Calculated properties

(101) surface of α-cristobalite SiO2 with 4.9 Q³ silanols per nm², reaction Mg-O-H* + ZrCl4 → Mg-O-ZrCl3* + HCl (next cycle's ligand exchange; following O-H* + MgCp2 → O-Mg(C5H5)* + CpH and then O-Mg(C5H5)* + H2O → O-Mg(OH)* + CpH; the grafted Mg is bonded to two O and one OH of the surface), cell area 1.63 nm² by RPBE//r²SCAN+rVV10 (remark: r2SCAN+rVV10 missed its lab check on barriers; no saddle was found; other bonds change too; the reference surface relaxed to a lower form; the starting fragment isn't quite the equation's; the surface rearranged as it relaxed) → activation energy from the adsorbed state 1.12 eV
Ge(111), with one H on each top Ge atom, etch step (*Ge)GeH2(OH) + HCl(g) → *GeH + GeH2Cl(OH)(g) (HCl breaking the last Ge-Ge back bond), 1.25 nm² cell by HSE06-D3(BJ)//r²SCAN+rVV10 with a ωB97M-V cluster correction (remark: r2SCAN+rVV10 missed its lab check on barriers) → activation energy from the adsorbed state 1.81 eV, E(TS) − E(separated reactants) 1.44 eV, E_a,rev (from adsorbed products) 1.87 eV